Calculated properties

Formula, Symmetry, System, Functional, Remark, Result
Na₂ZnSnSeTe₃, Cm, -, HSE06 hybrid DFT, -, formation energy -0.65 eV atom⁻¹
YCuHfS4, Imma, -, PET-OMAD-S (machine-learned potential), -, compression modulus 78 GPa
Y₂ScInN₄, Cmmm, -, DFT (PBEsol), -, formation energy -1.34 eV atom⁻¹
Sn₃Si₄C₃, R3m, "under biaxial strain of +3% in the (0001) plane, other dimensions fixed", r2SCAN meta-GGA, "doubtful: the k-mesh, or the interpolation on it, may be too coarse", wavenumber of the lowest-lying optical phonon at the Brillouin zone centre (negative if imaginary) 45.00 1/cm